Relaxed structures from a DFT study of Mg on C's site next to Sn on C's site in C (Fd-3m)

They can include metastable forms and reference structures, such as a clean host or a free molecule. Learned potentials proposed many of the starting structures, and made any amorphous part.

A periodic cell (C510MgSn, charge -1, net moment 1 μB), relaxed in r2SCAN:
512
Lattice="0 0 14.2401 0 -14.2401 0 14.2401 0 0" pbc="T T T"
C 0.004 -3.566 0.002
C 3.575 -3.578 0.012
C 1.789 -1.791 0.008
C 12.467 -1.78 0
C 0.004 -0.006 0.001
C 3.564 -0.007 0.002
C 6.225 -8.051 0.844
C 4.419 -6.299 0.824
C 8.048 -6.229 0.849
C 6.295 -4.425 0.83
C 0.891 -13.359 0.89
C 4.451 -13.355 0.887
C 11.574 -13.35 0.888
C 8.018 -13.343 0.885
C 2.664 -11.582 0.884
C 6.228 -11.581 0.877
C 9.793 -11.571 0.885
C 13.347 -11.578 0.887
C 0.877 -9.806 0.882
C 4.441 -9.811 0.871
C 8.013 -9.803 0.875
C 11.568 -9.796 0.884
C 2.648 -8.04 0.868
C 9.799 -8.015 0.878
C 13.338 -8.021 0.882
C 0.864 -6.248 0.874
C 11.573 -6.232 0.884
C 2.66 -4.488 0.882
C 13.35 -4.453 0.889
C 9.803 -4.446 0.882
C 0.9 -2.681 0.899
C 4.484 -2.667 0.887
C 8.034 -2.656 0.88
C 11.578 -2.667 0.889
C 2.679 -0.903 0.899
C 6.244 -0.875 0.884
C 9.802 -0.882 0.887
C 13.355 -0.894 0.891
C 5.343 -7.176 1.711
C 3.437 -5.517 1.664
C 7.17 -5.351 1.717
C 5.51 -3.451 1.675
C 5.345 -14.237 1.778
C 8.918 -14.221 1.778
C 3.555 -12.47 1.775
C 7.122 -12.46 1.774
C 10.685 -12.457 1.777
C 14.237 -12.468 1.778
C 1.768 -10.697 1.772
C 5.334 -10.701 1.76
C 8.902 -10.685 1.773
C 12.453 -10.689 1.776
C 3.541 -8.925 1.76
C 7.118 -8.926 1.753
C 10.682 -8.905 1.774
C 14.214 -8.922 1.772
C 1.715 -7.171 1.759
C 8.919 -7.124 1.759
C 12.455 -7.125 1.775
C 10.689 -5.338 1.773
C 14.231 -5.348 1.776
C 1.79 -3.578 1.795
C 8.916 -3.55 1.775
C 12.465 -3.559 1.779
C 0.004 -1.784 1.784
C 3.576 -1.794 1.796
C 10.691 -1.773 1.778
C 7.165 -1.732 1.777
C 1.781 -0.008 1.783
C 12.464 -0.001 1.78
C 6.306 -6.311 2.49
C 6.219 -9.82 2.642
C 4.422 -8.042 2.645
C 8.039 -8.046 2.642
C 2.578 -6.309 2.622
C 6.298 -2.603 2.647
C 2.666 -13.357 2.67
C 13.347 -13.351 2.671
C 6.233 -13.347 2.668
C 9.8 -13.339 2.668
C 0.88 -11.582 2.667
C 4.442 -11.584 2.662
C 8.01 -11.571 2.665
C 11.569 -11.573 2.668
C 2.649 -9.813 2.661
C 9.795 -9.798 2.666
C 13.333 -9.805 2.665
C 0.847 -8.047 2.658
C 11.567 -8.013 2.666
C 9.802 -6.227 2.661
C 13.342 -6.236 2.668
C 0.881 -4.458 2.673
C 8.028 -4.438 2.668
C 11.576 -4.446 2.668
C 2.665 -2.668 2.705
C 9.806 -2.656 2.67
C 13.352 -2.67 2.672
C 0.883 -0.887 2.677
C 4.456 -0.886 2.675
C 8.041 -0.856 2.667
C 11.577 -0.885 2.671
Sn 4.744 -4.766 2.972
C 5.312 -8.954 3.518
C 3.432 -7.196 3.532
C 7.165 -7.18 3.471
C 3.558 -14.238 3.565
C 7.13 -14.225 3.561
C 10.692 -14.226 3.561
C 14.234 -14.238 3.562
C 1.77 -12.471 3.559
C 5.337 -12.463 3.558
C 8.903 -12.454 3.558
C 12.456 -12.461 3.56
C 3.541 -10.704 3.552
C 7.114 -10.686 3.551
C 10.68 -10.683 3.557
C 14.22 -10.698 3.558
C 1.729 -8.945 3.554
C 8.91 -8.913 3.552
C 12.451 -8.906 3.558
C 10.682 -7.119 3.556
C 14.221 -7.133 3.558
C 1.752 -5.351 3.558
C 8.925 -5.321 3.553
C 12.459 -5.34 3.56
C 14.235 -3.561 3.565
C 7.184 -3.474 3.577
C 10.694 -3.548 3.56
C 1.764 -1.767 3.568
C 5.346 -1.758 3.566
C 12.465 -1.775 3.562
C 8.935 -1.741 3.563
C 3.45 -3.45 3.732
C 2.654 -11.586 4.449
C 6.225 -11.572 4.448
C 9.788 -11.565 4.449
C 13.338 -11.578 4.45
C 0.858 -9.819 4.447
C 4.419 -9.825 4.441
C 8.002 -9.79 4.444
C 11.564 -9.792 4.449
C 2.593 -8.075 4.439
C 6.159 -8.098 4.42
C 9.793 -8.009 4.446
Mg 6.011 -6.046 4.407
C 0.881 -13.352 4.453
C 4.447 -13.348 4.453
C 8.015 -13.339 4.452
C 11.573 -13.343 4.451
C 13.336 -8.017 4.45
C 4.181 -6.376 4.491
C 0.869 -6.241 4.453
C 8.074 -6.202 4.453
C 11.57 -6.228 4.451
C 2.606 -4.432 4.513
C 9.812 -4.428 4.455
C 13.346 -4.45 4.454
C 6.338 -4.215 4.549
C 0.876 -2.666 4.464
C 11.58 -2.659 4.454
C 4.427 -2.604 4.517
C 8.065 -2.609 4.455
C 2.663 -0.877 4.464
C 6.238 -0.872 4.457
C 9.812 -0.865 4.453
C 13.348 -0.885 4.455
C 5.074 -7.356 5.246
C 1.773 -14.235 5.347
C 5.341 -14.226 5.35
C 8.909 -14.223 5.344
C 12.462 -14.233 5.344
C 3.552 -12.464 5.343
C 7.12 -12.453 5.341
C 10.679 -12.453 5.341
C 14.229 -12.466 5.343
C 1.75 -10.707 5.342
C 5.327 -10.69 5.336
C 8.894 -10.675 5.338
C 12.452 -10.682 5.34
C 3.491 -8.966 5.345
C 7.096 -8.901 5.335
C 10.676 -8.898 5.339
C 14.221 -8.912 5.341
C 1.744 -7.14 5.346
C 8.91 -7.11 5.341
C 12.453 -7.122 5.342
C 10.689 -5.33 5.344
C 14.226 -5.343 5.348
C 12.463 -3.554 5.345
C 10.701 -1.757 5.347
C 14.234 -1.775 5.348
C 3.486 -5.373 5.383
C 1.736 -3.561 5.383
C 5.361 -3.475 5.399
C 8.953 -3.505 5.355
C 3.557 -1.734 5.385
C 7.136 -1.746 5.355
C 7.244 -5.188 5.464
C 2.663 -13.347 6.238
C 6.231 -13.339 6.236
C 9.793 -13.338 6.233
C 13.346 -13.349 6.234
C 0.872 -11.583 6.233
C 4.441 -11.575 6.232
C 8.007 -11.563 6.23
C 11.565 -11.566 6.231
C 2.628 -9.83 6.231
C 6.216 -9.794 6.23
C 9.783 -9.783 6.227
C 13.338 -9.795 6.232
C 4.372 -8.092 6.244
C 0.867 -8.022 6.235
C 7.996 -7.989 6.222
C 11.566 -8.009 6.231
C 9.803 -6.216 6.239
C 13.341 -6.232 6.235
C 4.458 -4.449 6.241
C 11.577 -4.442 6.237
C 13.347 -2.665 6.239
C 9.823 -2.637 6.24
C 0.886 -0.888 6.238
C 8.021 -0.866 6.24
C 11.58 -0.876 6.236
C 2.621 -6.239 6.268
C 0.861 -4.449 6.259
C 8.101 -4.366 6.286
C 2.662 -2.661 6.253
C 6.238 -2.61 6.281
C 4.447 -0.858 6.261
C 6.377 -6.064 6.368
C 3.557 -14.224 7.138
C 7.124 -14.223 7.13
C 10.685 -14.229 7.125
C 14.238 -14.238 7.126
C 1.771 -12.463 7.126
C 5.336 -12.455 7.125
C 8.9 -12.45 7.122
C 12.457 -12.457 7.123
C 3.545 -10.692 7.123
C 7.114 -10.676 7.118
C 10.675 -10.675 7.119
C 14.229 -10.685 7.122
C 1.761 -8.913 7.123
C 5.321 -8.913 7.123
C 8.891 -8.888 7.113
C 12.453 -8.901 7.122
C 3.537 -7.134 7.13
C 7.143 -7.078 7.135
C 10.682 -7.115 7.124
C 14.227 -7.125 7.127
C 1.752 -5.346 7.147
C 5.368 -5.302 7.148
C 12.459 -5.337 7.127
C 3.56 -3.557 7.13
C 14.227 -3.558 7.138
C 10.698 -3.544 7.131
C 1.776 -1.775 7.135
C 8.914 -1.757 7.131
C 12.464 -1.771 7.128
C 8.941 -5.313 7.152
C 7.141 -3.51 7.159
C 5.345 -1.743 7.154
C 0.886 -13.351 8.016
C 4.447 -13.34 8.022
C 8.013 -13.338 8.015
C 11.571 -13.344 8.014
C 2.662 -11.576 8.015
C 6.227 -11.566 8.011
C 9.788 -11.563 8.01
C 13.344 -11.571 8.013
C 0.878 -9.796 8.013
C 4.442 -9.8 8.015
C 8.004 -9.781 8.004
C 11.565 -9.788 8.01
C 2.655 -8.018 8.018
C 6.224 -7.994 7.997
C 9.789 -8.003 8.01
C 13.342 -8.013 8.013
C 0.873 -6.233 8.026
C 4.456 -6.229 8.004
C 8.04 -6.217 8.037
C 11.572 -6.226 8.016
C 2.666 -4.451 8.019
C 6.237 -4.41 8.045
C 9.816 -4.435 8.031
C 13.344 -4.447 8.023
C 0.886 -2.668 8.021
C 4.453 -2.657 8.025
C 11.58 -2.66 8.019
C 8.025 -2.64 8.034
C 2.667 -0.884 8.022
C 6.234 -0.866 8.032
C 9.798 -0.875 8.017
C 13.352 -0.886 8.017
C 5.341 -14.226 8.913
C 8.905 -14.228 8.905
C 12.462 -14.236 8.904
C 3.556 -12.459 8.907
C 7.12 -12.452 8.902
C 10.68 -12.454 8.901
C 14.237 -12.461 8.903
C 1.773 -10.684 8.902
C 5.335 -10.682 8.901
C 8.897 -10.673 8.896
C 12.456 -10.68 8.9
C 3.552 -8.906 8.901
C 7.116 -8.89 8.89
C 10.677 -8.897 8.898
C 14.232 -8.904 8.902
C 1.77 -7.126 8.906
C 5.34 -7.116 8.894
C 8.915 -7.11 8.912
C 12.458 -7.12 8.903
C 3.562 -5.34 8.899
C 7.13 -5.325 8.913
C 10.694 -5.332 8.912
C 14.232 -5.342 8.911
C 1.779 -3.559 8.908
C 12.464 -3.555 8.91
C 5.347 -3.537 8.922
C 8.913 -3.545 8.914
C 0.001 -1.778 8.909
C 3.559 -1.775 8.91
C 7.128 -1.758 8.918
C 10.687 -1.77 8.906
C 1.778 0.001 8.908
C 2.668 -13.351 9.796
C 6.231 -13.341 9.795
C 9.793 -13.343 9.792
C 13.35 -13.35 9.793
C 0.886 -11.573 9.792
C 4.447 -11.572 9.791
C 8.01 -11.564 9.787
C 11.569 -11.568 9.79
C 2.664 -9.796 9.789
C 6.228 -9.786 9.782
C 9.788 -9.787 9.786
C 13.345 -9.792 9.79
C 0.883 -8.015 9.792
C 4.448 -8.011 9.784
C 8.012 -8.005 9.786
C 11.568 -8.009 9.789
C 2.669 -6.233 9.789
C 6.234 -6.225 9.789
C 9.802 -6.226 9.798
C 13.347 -6.231 9.794
C 0.889 -4.451 9.795
C 4.453 -4.445 9.794
C 8.02 -4.439 9.799
C 11.579 -4.445 9.798
C 2.671 -2.669 9.797
C 6.235 -2.653 9.805
C 9.801 -2.66 9.798
C 13.354 -2.668 9.797
C 0.891 -0.89 9.797
C 4.451 -0.884 9.798
C 8.017 -0.876 9.799
C 11.575 -0.885 9.795
C 7.124 -14.23 10.683
C 10.684 -14.235 10.682
C 1.778 -12.464 10.682
C 5.34 -12.458 10.68
C 8.902 -12.454 10.679
C 12.46 -12.46 10.681
C 3.557 -10.687 10.676
C 7.12 -10.677 10.673
C 10.679 -10.678 10.677
C 14.236 -10.684 10.679
C 1.774 -8.907 10.676
C 5.338 -8.902 10.671
C 8.9 -8.898 10.674
C 12.457 -8.902 10.678
C 3.558 -7.124 10.674
C 7.123 -7.118 10.674
C 10.686 -7.118 10.681
C 14.236 -7.124 10.679
C 1.78 -5.343 10.68
C 5.343 -5.338 10.678
C 8.91 -5.335 10.682
C 12.464 -5.339 10.683
C 0.003 -3.56 10.685
C 3.562 -3.56 10.684
C 7.128 -3.551 10.685
C 10.691 -3.555 10.682
C 1.782 -1.781 10.686
C 5.344 -1.771 10.689
C 8.908 -1.77 10.683
C 12.466 -1.777 10.685
C 0.001 -0.001 10.684
C 3.56 0 10.685
C 0.89 -13.355 11.573
C 4.451 -13.35 11.569
C 8.014 -13.345 11.569
C 11.573 -13.349 11.571
C 2.667 -11.577 11.568
C 6.23 -11.571 11.563
C 9.791 -11.568 11.567
C 13.349 -11.573 11.569
C 0.885 -9.797 11.567
C 4.447 -9.8 11.557
C 8.011 -9.79 11.562
C 11.569 -9.791 11.567
C 2.665 -8.019 11.56
C 6.231 -8.013 11.559
C 9.793 -8.01 11.564
C 13.347 -8.014 11.567
C 0.886 -6.235 11.565
C 4.451 -6.234 11.563
C 8.016 -6.229 11.563
C 11.576 -6.23 11.568
C 2.671 -4.453 11.57
C 13.352 -4.451 11.57
C 6.236 -4.448 11.568
C 9.804 -4.445 11.565
C 0.895 -2.672 11.575
C 4.454 -2.669 11.573
C 8.021 -2.662 11.569
C 11.578 -2.667 11.573
C 2.672 -0.894 11.575
C 6.235 -0.881 11.571
C 9.797 -0.884 11.572
C 13.355 -0.89 11.574
C 5.339 -10.69 12.447
C 3.556 -8.919 12.439
C 7.121 -8.906 12.448
C 1.773 -7.129 12.448
C 5.34 -7.129 12.446
C 7.13 -5.34 12.449
C 8.919 -3.555 12.447
C 5.343 -14.235 12.456
C 8.906 -14.235 12.459
C -0.001 -12.465 12.459
C 3.559 -12.467 12.458
C 7.122 -12.458 12.454
C 10.682 -12.459 12.458
C 1.775 -10.69 12.454
C 8.901 -10.68 12.454
C 12.458 -10.683 12.457
C 10.68 -8.902 12.454
C 14.235 -8.907 12.454
C 8.906 -7.121 12.45
C 12.459 -7.123 12.455
C 3.56 -5.347 12.454
C 10.692 -5.339 12.453
C 14.236 -5.344 12.454
C 1.784 -3.566 12.464
C 5.346 -3.559 12.457
C 12.467 -3.56 12.461
C 0.005 -1.783 12.465
C 3.565 -1.784 12.465
C 7.129 -1.772 12.455
C 10.689 -1.776 12.46
C 1.782 -0.006 12.464
C 12.464 0 12.461
C 6.234 -13.348 13.344
C 9.795 -13.348 13.348
C 0.887 -11.579 13.347
C 4.448 -11.579 13.342
C 8.013 -11.572 13.342
C 11.571 -11.572 13.347
C 2.663 -9.805 13.337
C 6.229 -9.807 13.33
C 9.791 -9.792 13.343
C 13.346 -9.797 13.345
C 0.882 -8.02 13.34
C 4.444 -8.041 13.316
C 8.014 -8.015 13.335
C 11.571 -8.014 13.343
C 2.662 -6.246 13.331
C 6.235 -6.235 13.336
C 9.806 -6.23 13.335
C 13.345 -6.235 13.342
C 0.883 -4.459 13.342
C 4.455 -4.457 13.346
C 8.04 -4.445 13.323
C 11.577 -4.449 13.347
C 6.244 -2.664 13.337
C 9.803 -2.665 13.346
C 4.458 -0.886 13.344
C 8.018 -0.884 13.347
C 2.67 -13.358 13.351
C 13.353 -13.354 13.35
C 2.68 -2.681 13.36
C 13.357 -2.672 13.353
C 0.896 -0.897 13.356
C 11.577 -0.888 13.35
C 7.127 -14.231 14.234
C 10.688 -14.237 14.238
C 1.778 -12.47 14.237
C 5.34 -12.467 14.232
C 8.904 -12.458 14.235
C 12.461 -12.464 14.238
C 3.553 -10.695 14.228
C 7.121 -10.69 14.227
C 10.68 -10.682 14.235
C 14.234 -10.691 14.235
C 1.767 -8.92 14.226
C 5.338 -8.931 14.207
C 8.902 -8.905 14.23
C 12.455 -8.907 14.233
C 3.552 -7.168 14.19
C 7.127 -7.13 14.217
C 10.687 -7.123 14.23
C 14.225 -7.129 14.228
C 1.76 -5.35 14.22
C 5.343 -5.346 14.221
C 8.928 -5.341 14.213
C 12.462 -5.342 14.236
C 7.164 -3.556 14.197
C 10.69 -3.556 14.237
C 5.348 -1.766 14.226
C 8.916 -1.772 14.235
